Computed values

When trigonal AgScP$_{2}$Se$_{6}$ in P-31c, #163 is calculated with HSEsol, the computed E$_{gap}$ is 2.44 eV.
When Sc7Pt3 in P63mc is calculated with r²SCAN, the net magnetic moment μ is 0.29 Bohr magnetons per atom.
When KHfReO6 in Ima2 is calculated with r²SCAN, the net magnetic moment μ is 0.00 Bohr magnetons per atom.
We ran a learned potential, which relaxed it where DFT didn't on monoclinic LaBiS$_{3}$ in P2$_{1}$/m, #11 and found that its MLFF-relaxed volume is 26.80 Å³ per atom, its MLIP formation energy of the MLIP-relaxed structure is -1.310 eV per atom and its E$_{hull}$ (ML potential only, no DFT relaxation) is 107 meV/atom.